gas-phase reaction RhCp(CO)(py) → RhCp(py) + CO, py: pyridine by a collision-limit estimate on ωB97M-V//PBE0-D3(BJ) (remark: not checked against measurements) => log10 of an upper bound on the high-pressure rate constant in s⁻¹ (200 °C) 3.9, log10 of an upper bound on the high-pressure rate constant in s⁻¹ (300 °C) 6.3, log10 of an upper bound on the high-pressure rate constant in s⁻¹ (400 °C) 7.9
gas-phase reaction PCl2(NCO) → PCl2 + NCO by a collision-limit estimate on ωB97M(2)//PBE0-D3(BJ) (remark: not checked against measurements) => log10 of an upper bound on the high-pressure rate constant in s⁻¹ (200 °C) -20.9, log10 of an upper bound on the high-pressure rate constant in s⁻¹ (300 °C) -14.0, log10 of an upper bound on the high-pressure rate constant in s⁻¹ (400 °C) -9.3